First-principles data

LDA predicts that Nb substituting for Si in SiTe2 in C2/c (1 in 12) (remark: doubtful: the moment doesn't fit the electron count, so bands are partly filled on this k-mesh) has a theoretical gap between filled and empty levels of 0.000 eV. MACE-MPA-0 (machine-learned potential) predicts that ordered PbS0.25Te0.75 in P-1 has a volume of 33.3 Å³/atom. HLE17 predicts that the (10-11) surface of HfCu2 in P6/mmm (11.2 Å film) has a density of states within about 0.2 eV of the Fermi level of 0.724 states/eV per atom. r2SCAN gives the point defect O_N (site 2 of 4) in Zr4HfCN4 in I4mm (1 out of 20) a substitution energy of -1.60 eV. r2SCAN+SOC gives Sn2Sc5Sb in I4/mcm (remark: doubtful: the average over energy may be far from the value at the Fermi level itself, and can even change the other way) a density of states within about 0.4 eV of the Fermi level of 1.060 states/eV per atom. rVV10 gives the point defect Sn_Bi in BiPt2Se3 in R-3m (1 out of 4) a substitution energy of -0.31 eV. r2SCAN gives Zr substituting for Nb (site 1 of 5) in Nb14MoRh in P4/mmm (1 in 28) a density of states within about 0.4 eV of the Fermi level of 1.045 states/eV per atom. LDA gives the neutral point defect B_i in WTa2Se4Te2 in P3m1 (relative to the pure elements, supercell of 36 atoms) (remark: doubtful: it includes the strain energy of another functional's geometry) a defect formation energy of 0.88 eV. mBEEF predicts that the (010) surface of PdTl2ClBr3 in Amm2 (slab thickness = 15.2 Å) has an ionization energy of 5.66 eV. r2SCAN predicts that Sn substituting for Ga in Ga2S2Se in I41md (1 in 12) has a substitution energy of 1.88 eV. r2SCAN predicts that the point defect Hf_Ta in Ru2TaMg in Fm-3m (x_Hf = 25%) has a lattice constant a of 6.248 Å, a mean distance from the doped site to its 8 nearest neighbours of 2.737 Å and a change in volume per atom of 1.121 %. r2SCAN predicts that the (100) surface of Co2LaSiP in I4mm (slab thickness = 5.9 Å) has a work function of 3.83 eV. vdW-DF2 gives PtSn2Se6 in P-31m a bulk modulus of 26 GPa. PBEsol predicts that the (100) surface of Cu2PtMn in I4/mmm (slab thickness = 3.7 Å) has a net moment of 1.15 μB/atom. LDA gives a sheet of Sn2ZrSSe5 in Cm (1 monolayer) (remark: doubtful) an electron affinity of 5.82 eV. Measurements on bulk GaNi2Zr (L2_1 Heusler, Fm-3m) find a band gap of 0 eV (a metal, no gap). HSE06 predicts that the (110) surface of Heusler GaNi2Zr in Fm-3m (slab thickness = 6.4 Å) has a theoretical band gap of 0.00 eV. HSE06 gives RuPt in C2/m a density of states within about 0.4 eV of the Fermi level of 0.741 states/eV per atom. r2SCAN+D3(BJ) gives MoSSe in Pnnm a lattice constant a of 5.589 Å, a lattice constant b of 12.75 Å and a lattice constant c of 3.234 Å. r2SCAN+rVV10 gives a sheet of AlNi5Se2 in I4/mmm (3 monolayers) a work function of 4.95 eV. PBEsol gives a neutral Te-on-Sc antisite (13-fold site) in Sc6CoTe2 in P-62m (27-atom cell) a density of states within about 0.4 eV of the Fermi level of 1.023 states/eV per atom. r2SCAN+D3(BJ) predicts that W2NbS3TeSe2 in Cm has a volume of 20.7 Å³/atom. vdW-DF-cx predicts that Cl substituting for O in Rb2BaO2 in C2/m (1 in 14) has a theoretical widest gap near the Fermi level of 0.540 eV and a theoretical gap between filled and empty levels of 0.000 eV. r2SCAN predicts that the point defect Sb_Zn (site 3 of 4) in Zn4Cd3SSe6 in Cm (1 out of 12) has a lattice constant a of 13.72 Å, a lattice constant b of 4.134 Å, a lattice constant c of 12.50 Å, a mean distance from the doped site to its 4 nearest neighbours of 2.886 Å and a change in volume per atom of 2.167 %. PET-OMat-S (machine-learned potential) gives the (100) surface of Co2Pt2Ni3 in C2/m (8.0 Å film) a surface energy of 2.35 J/m2. r2SCAN+rVV10+SOC gives a sheet of UO2F2 in R-3m (4 monolayers) an electron affinity of 6.82 eV. r2SCAN gives the (10-10) surface of AlCoTi in P6_3/mmc (slab thickness = 7.2 Å) a mean distance to the nearest neighbour of 2.303 Å, a distance between the film's outermost nuclei of 5.927 Å and a shortest distance between two atoms of 2.111 Å. r2SCAN+SOC gives In5AgCa2 in I4/mmm a density of states within about 0.4 eV of the Fermi level of 0.438 states/eV per atom. r2SCAN gives the (101) surface of CrV8 in I4/mmm (slab thickness = 11.1 Å) a mean distance to the nearest neighbour of 2.426 Å, a distance between the film's outermost nuclei of 9.886 Å and a shortest distance between two atoms of 2.348 Å. LDA gives BiPt4Sb3Se4 in Cm (remark: doubtful: it includes the strain energy of another functional's geometry) an energy of formation of -0.31 eV/atom. r2SCAN predicts that ordered Sn0.6Si0.1Ge0.3 in Imm2 has a longitudinal speed of sound in a polycrystal of 4.188 km/s, a transverse speed of sound in a polycrystal of 2.420 km/s and an elastic Debye temperature of 258.1 K. HISS predicts that the (100) surface of ordered Mg0.5Cd0.25Zn0.25Se in I-42m (slab thickness = 11.8 Å) has an ionization energy of 6.98 eV. PBEsol gives SiN in Pnnm a median energy of the optical transitions of 7.364 eV.